First-principles data

alpha-quartz SiO2, defect pair of a H interstitial and a C substitutional on O, charge 0, spin 1/2, about C1 symmetry, nucleus: O with 2 Si at 1.61 to 1.62 Å, 2.85 Å from the atom with the most spin; PBEsol on HSE06 geometries; isotropic part of the ¹⁷O hyperfine tensor: -1.65 MHz; ¹⁷O dipolar hyperfine coupling T (A∥ = a_iso + 2T): -4.24 MHz; ¹⁷O CQ: -4.89 MHz; spin-up minus spin-down electron count in the atom's Voronoi cell: 0.025 electrons
m-HfO2, vacant O site, charge +1, spin 1/2, on the O site with 3 Hf at a mean 2.08 Å, about C1 symmetry, nucleus: O with 3 Hf at 2.05 to 2.11 Å, 3.65 Å from the atom with the most spin; r2SCAN on HSE06 geometries (remark: in a test radical the isotropic part was over 25% off the all-electron value); isotropic part of the ¹⁷O hyperfine tensor: -12.0 MHz; ¹⁷O dipolar hyperfine coupling T (A∥ = a_iso + 2T): -3.36 MHz
α-Al2O3 (R-3c), interstitial O next to interstitial O, charge -1, spin 1/2, about C1 symmetry, nucleus: O with 1 O at 1.40 Å and 3 Al at 1.81 to 2.24 Å, part of the defect, 2.28 Å from the atom with the most spin; HSE06 hybrid DFT (remark: this charge is never the stable one); isotropic part of the ¹⁷O hyperfine tensor: 14.4 MHz; ¹⁷O dipolar hyperfine coupling T (A∥ = a_iso + 2T): -1.09 MHz; ¹⁷O CQ: -17.7 MHz; η: 0.23; spin-up minus spin-down electron count in the atom's Voronoi cell: 0.002 electrons; s contribution to the site's PAW-sphere spin magnetisation: -0.001 electrons